Simulation summary

With DFT-PBE, we obtain for zinc-blende SiSn a lattice parameter a of 6.068 Å, a volumetric mass density of 4.363 g cm⁻³, an average nearest-neighbour interatomic distance of 2.628 Å, a shortest Si–neighbor distance in the first coordination shell of 2.628 Å and a maximum distance from Si to its first-shell neighbors of 2.628 Å. With DFT-r2SCAN, we obtain for an ultrathin sheet of ZrRe₂O₈ a work function Φ of 5.28 eV.